Computed values

DFT (LDA) predicts that Zr4N5 (space group I4/m) has a DOS within ~0.2 eV of EF of 0.197 states/eV per atom.
DFT (LDA) predicts that a (0001)-oriented film of Fe (about 8 Å thick) has a DOS within ~0.2 eV of EF of 1.614 states/eV per atom, a spin polarization ratio near the Fermi energy of -0.58 % and a largest atomic spin magnetic moment of 0.774 μB.
HISS predicts that the (100) surface of Ni5Ge (space group C2/m) (7.4 Å film) (remark: doubtful: the run may have ended in a false, metastable or unconverged electronic or spin state) has a DOS within ~0.2 eV of EF of 0.193 states/eV per atom, a spin polarization ratio near the Fermi energy of 25.68 % and a largest atomic spin magnetic moment of 0.943 μB.
DFT (r2SCAN) predicts that a (10-10)-oriented film of Y3PTe2 (about 11 Å thick (on the ordered crystal's own axes)) has a DOS within ~0.2 eV of EF of 0.492 states/eV per atom.
DFT (r2SCAN) predicts that the (101) surface of Ba9Ga4 (space group I4/m) (10.4 Å film) has a DOS within ~0.2 eV of EF of 0.903 states/eV per atom.
DFT (r2SCAN) predicts that the (11-20) surface plane of NiCoIn2Sb2 (space group R3m) (6.5 Å film) has a DOS within ~0.2 eV of EF of 0.717 states/eV per atom.
TM gives the (100) surface plane of PdRhFe (space group P4/nmm) (6.7 Å film) a DOS within ~0.2 eV of EF of 1.047 states/eV per atom, a spin polarization ratio near the Fermi energy of -17.08 % and a largest atomic spin magnetic moment of 3.129 μB.
hybrid DFT (HSE06) predicts that the (001) surface plane of ZrMgSb (space group I4/mmm) (14.7 Å film) has a DOS within ~0.2 eV of EF of 0.461 states/eV per atom.